Computed values

## K2SnCl4 (Cmmm, No. 65)
DFT-HSE06 results
calculated smallest valence-to-conduction band separation at the same k-point: 4.12 eV
calculated band gap including spin-orbit coupling: 3.66 eV
calculated direct gap E_g,dir with spin-orbit coupling included: 4.08 eV

## LiCl·2H2O (P2_1/c, No. 14)
DFT-HSE06 results
calculated smallest valence-to-conduction band separation at the same k-point: 6.80 eV
calculated band gap including spin-orbit coupling: 6.78 eV

## LiSrLaO3 (Pnma, No. 62)
DFT-HSE06 results
calculated smallest valence-to-conduction band separation at the same k-point: 4.83 eV
calculated band gap including spin-orbit coupling: 4.82 eV

## SrAg2FeF8 (P2/m, No. 10)
r²SCAN+U results
calculated smallest valence-to-conduction band separation at the same k-point: 0.40 eV

## FeGeF6 (P-1)
DFT-HSE06 results
calculated smallest valence-to-conduction band separation at the same k-point: 3.56 eV

## Rb2PtCl4 (P4/mmm, No. 123)
DFT-HSE06 results
calculated smallest valence-to-conduction band separation at the same k-point: 3.50 eV
calculated band gap including spin-orbit coupling: 3.23 eV
calculated direct gap E_g,dir with spin-orbit coupling included: 3.23 eV

## BaTeSe3 (P2_1/m, No. 11)
r²SCAN+rVV10 results
calculated smallest valence-to-conduction band separation at the same k-point: 0.95 eV
calculated band gap including spin-orbit coupling: 0.94 eV

## TlGeVTe3 (P2_1/m, No. 11)
DFT-HSE06 results
calculated smallest valence-to-conduction band separation at the same k-point: 0.38 eV

## Ra2AcNbO6 (C2/m, No. 12)
DFT-HSE06 results
calculated smallest valence-to-conduction band separation at the same k-point: 4.59 eV
calculated band gap including spin-orbit coupling: 4.36 eV
calculated direct gap E_g,dir with spin-orbit coupling included: 4.42 eV

## EuYbH2I2 (P4mm, No. 99)
DFT-HSE06 results
calculated smallest valence-to-conduction band separation at the same k-point: 2.29 eV

## SrCaCr(PO4)2 (P-1, No. 2)
DFT-HSE06 results
calculated smallest valence-to-conduction band separation at the same k-point: 4.96 eV

## Rb3NpPu2Se6 (C2/m)
DFT-HSE06 results
calculated smallest valence-to-conduction band separation at the same k-point: 1.99 eV

## MnScSe3 (C2/m, No. 12)
DFT-HSE06 results
calculated smallest valence-to-conduction band separation at the same k-point: 0.78 eV

## AgAsS3 (Pnma)
DFT-HSE06 results
calculated smallest valence-to-conduction band separation at the same k-point: 2.11 eV
calculated band gap including spin-orbit coupling: 2.06 eV

## RbAuCl2 (R-3m, No. 166)
r²SCAN+rVV10 results
calculated smallest valence-to-conduction band separation at the same k-point: 4.25 eV
calculated band gap including spin-orbit coupling: 3.64 eV

## BaAl4Se7 (Pmn2_1, No. 31)
DFT-HSE06 results
calculated smallest valence-to-conduction band separation at the same k-point: 3.43 eV
calculated band gap including spin-orbit coupling: 3.26 eV

## CsSrCrS4 (P2_1/m, No. 11)
DFT-HSE06 results
calculated smallest valence-to-conduction band separation at the same k-point: 0.92 eV

## NaLiIrF6 (P-31c)
DFT-r2SCAN results
calculated smallest valence-to-conduction band separation at the same k-point: 0.54 eV

## Cu2ZrTe3 (P2_1/m, No. 11)
DFT-HSE06 results
calculated smallest valence-to-conduction band separation at the same k-point: 0.49 eV
calculated band gap including spin-orbit coupling: 0.40 eV
calculated direct gap E_g,dir with spin-orbit coupling included: 0.47 eV

## RbFeIrO6 (C2, No. 5)
DFT-HSE06 results
calculated smallest valence-to-conduction band separation at the same k-point: 1.73 eV

## ordered Ba0.5Ca0.5Ga2O4 (P-31m, No. 162)
DFT-HSE06 results
calculated smallest valence-to-conduction band separation at the same k-point: 4.58 eV
calculated band gap including spin-orbit coupling: 4.56 eV

## TlAg2RuCl8 (P2/m)
DFT-HSE06 results
calculated smallest valence-to-conduction band separation at the same k-point: 1.18 eV

## TlCdCrF6 (Imma)
r²SCAN+U results
calculated smallest valence-to-conduction band separation at the same k-point: 3.58 eV
calculated band gap including spin-orbit coupling: 3.51 eV

## C12H7BrN2O2S (P-1, No. 2)
DFT-HSE06 results
calculated smallest valence-to-conduction band separation at the same k-point: 3.37 eV
calculated band gap including spin-orbit coupling: 3.29 eV